DFT results

[r²SCAN+rVV10] clean Ge(001)-2x1, reaction AsCl3(g) → AsCl2* + Cl* (dissociative adsorption; the two halves go to the two atoms of one dimer) at whichever two nearby dimer atoms give the lowest path (bare Ge and bare Ge), lateral cell area of 2.56 nm²: transition-state interatomic distance of the As–Ge bond made in the reaction = 2.83 Å, transition-state interatomic distance of the Cl–Ge bond made in the reaction = 2.42 Å, transition-state interatomic distance of the As–Cl bond broken in the reaction = 2.43 Å, lower bound on the imaginary vibrational wavenumber of the transition state = 40 1/cm